DFT results

compound	system	functional	remark	result
amorphous Si3N4 with 4.3 NH2 and 4.3 NH per nm², carrying the product of N-H* + Ru(EtCp)2 → N-Ru(EtCp)* + EtCpH	reaction Ru(EtCp)* + H2 → RuH* + EtCpH, 1.16 nm² surface unit cell, gas-phase pressure of 10 Pa	transition-state theory on optB88-vdW//r²SCAN+rVV10	not checked against measurements; a structure isn't fully relaxed; its edge-sharing tetrahedra may be unusually reactive; one patch of a glass that a learned potential made; the precursor's own reaction is doubtful; the product can fall back, so it assumes a further step that takes 1 s; the slab has a lower form; with estimated vibrations	log10 of the site-normalised net rate (s⁻¹) at 150 °C, parallel reactions not considered -19.5; log10 of the site-normalised net rate (s⁻¹) at 250 °C, parallel reactions not considered -18.0; log10 of the site-normalised net rate (s⁻¹) at 350 °C, parallel reactions not considered -16.9; log10 of the site-normalised net rate (s⁻¹) at 450 °C, parallel reactions not considered -14.5
methylated a-SiO₂ slab modeling SiOCH, bearing 2.8 Si-CH₃ groups and 1.4 OH groups per nm²	reaction O-H* + MoO2Br2 → O-MoO2Br* + HBr, 1.45 nm² surface unit cell, gas-phase pressure of 10 Pa	transition-state theory on rev-vdW-DF2//r²SCAN+rVV10	this method missed its lab check on sticking probabilities; one patch of a glass that a learned potential made; the slab may have a lower form	log10 of the site-normalised net rate (s⁻¹) at 150 °C, parallel reactions not considered -3.8; log10 of the site-normalised net rate (s⁻¹) at 250 °C, parallel reactions not considered -3.3; log10 of the site-normalised net rate (s⁻¹) at 350 °C, parallel reactions not considered -3.0; log10 of the site-normalised net rate (s⁻¹) at 450 °C, parallel reactions not considered -2.7
bare (0001) face of ruthenium	reaction HfCl4 → HfCl3* + Cl* at a full inhibitor layer of benzenethiol (bound by PhSH → C6H5* + S* + ½ H2; 1.9 per nm²), 1.57 nm² surface unit cell, gas-phase pressure of 10 Pa	transition-state theory on optB88-vdW//r²SCAN+rVV10	not checked against measurements; a higher saddle may lie on the way; from a constrained structure, not a true saddle; the inhibitors move aside, over an unknown barrier; the product can fall back, so it assumes a further step that takes 1 s; with estimated vibrations	log10 of the site-normalised net rate (s⁻¹) at 150 °C, parallel reactions not considered -4.0; log10 of the site-normalised net rate (s⁻¹) at 250 °C, parallel reactions not considered -5.8; log10 of the site-normalised net rate (s⁻¹) at 350 °C, parallel reactions not considered -7.0
bare (110) face of tungsten	reaction [C7H7N]H* + HfCl4 → [C7H7N]HfCl3* + HCl at a full inhibitor layer of p-toluidine (bound by toluidine → C7H8N* + ½ H2; 2.0 per nm²), 1.48 nm² surface unit cell, gas-phase pressure of 10 Pa	transition-state theory on rev-vdW-DF2//r²SCAN+rVV10	not checked against measurements; with estimated vibrations	log10 of the site-normalised net rate (s⁻¹) at 150 °C, parallel reactions not considered -8.3; log10 of the site-normalised net rate (s⁻¹) at 250 °C, parallel reactions not considered -6.9; log10 of the site-normalised net rate (s⁻¹) at 350 °C, parallel reactions not considered -6.0
amorphous Al₂O₃ film surface with an areal OH density of 7.2/nm²	reaction O-H* + MoO2Br2 → O-MoOBr2(OH)*, 1.11 nm² surface unit cell, gas-phase pressure of 10 Pa	transition-state theory on optB88-vdW//r²SCAN+rVV10	r2SCAN+rVV10 missed its lab check on sticking probabilities; includes a surface proton's move; one patch of a glass that a learned potential made; the product can fall back, so it assumes a further step that takes 1 s; the slab has a lower form; with estimated vibrations	log10 of the site-normalised net rate (s⁻¹) at 150 °C, parallel reactions not considered -6.0; log10 of the site-normalised net rate (s⁻¹) at 250 °C, parallel reactions not considered -5.0; log10 of the site-normalised net rate (s⁻¹) at 350 °C, parallel reactions not considered -6.1; log10 of the site-normalised net rate (s⁻¹) at 450 °C, parallel reactions not considered -7.2